Calculated properties

r2SCAN+rVV10 predicts that LaCuO3 (10-14)/CaTiO3 (001) has a shortest distance across of 1.95 Å and an interface dipole of 0.454 eV.
r2SCAN+rVV10 predicts that HfSi2 (010)/monoclinic HfO2 (10-1) has a shortest distance across of 1.72 Å.
r2SCAN+rVV10 gives LiF (100)/ZnAl2O4 (100) a shortest distance across of 1.76 Å and an interface dipole of -0.781 eV.
r2SCAN+rVV10 gives VH2 (111)/MgO (100) a shortest distance across of 2.28 Å and an interface dipole of 0.838 eV.